DFT results

When Cd3Hg4ZnTe8 (space group Pm, #6) is calculated with M06-SX, the theoretical widest gap near the Fermi level is 0.724 eV and the theoretical gap between filled and empty levels is 0.724 eV.

When As_Ge in scheelite hafnium germanate (dopant: As, 12.5%) is calculated with HSE, the theoretical widest gap near the Fermi level is 3.026 eV, the theoretical gap between filled and empty levels is 1.240 eV, the net spin moment of the cell is 1 μB and the largest spin moment on one atom is 0.187 μB.

We ran HSE on S substituting for Se in Cs2Cd2OSe2 (space group C2/m) (1 in 8) and found that its theoretical widest gap near the Fermi level is 2.567 eV and its theoretical gap between filled and empty levels is 2.567 eV.

When a two-dimensional crystal of Sn3S4Se2 is calculated with HSE, the theoretical widest gap near the Fermi level is 2.028 eV and the theoretical gap between filled and empty levels is 2.028 eV.